MS2 run on Sn2SeTe, 2D form, with the lattice vectors of Ge2SeTe (remark: doubtful: the cells may differ in a second way, such as a distortion that only some of them made, so their differences needn't come from the stated change) finished: vacuum work function = 3.58 eV
DFT (PBE) run on trigonal TiSiC2 (P3m1), ordered, space group P3m1, 25% unlike pairs (remark: doubtful: it includes the strain energy of another functional's geometry) finished: E − E(P63mc ordering) = -35.82 meV/atom
rev-vdW-DF2 run on monoclinic lead tin oxide Pb2SnO3 (P21/m), uniaxial [100] strain of -3.6%, laterally clamped finished: mean distance to the closest neighbouring atom = 2.262 Å, shortest Pb–X distance (X in the first shell) = 2.329 Å, first-shell Pb bond distance (max.) = 2.370 Å
r2SCAN meta-GGA run on trigonal BaSr2MgGe2O8 (P-3m1), with the lattice vectors of BaSr2MgSi2O8 finished: lowest zone-centre optic mode frequency (negative when imaginary) = -66.75 1/cm
DFT (PBEsol) run on cubic perovskite SrNbO3 (Pm-3m), uniaxially strained by -1% along [001] finished: density of states N(E) averaged over approximately EF ± 0.2 eV = 0.232 states/eV per atom, total energy per atom referenced to zero strain = 1.509 meV/atom, uniaxial stress (tension positive) = -3.539 GPa
CHGNet 0.3.0 (machine-learned potential) run on C15 CaAl2 (Fd-3m) finished: lowest zone-centre optic mode frequency (negative when imaginary) = 107.5 1/cm
DFT (PBE) run on tetragonal zirconium tin selenide ZrSnSe4 (P-4m2) (remark: without LO-TO splitting) finished: highest-frequency Γ mode without LO–TO splitting = 222 1/cm
DFT (PBEsol) run on Zn2SnS2Se (Imm2) finished: formation enthalpy = -0.43 eV atom⁻¹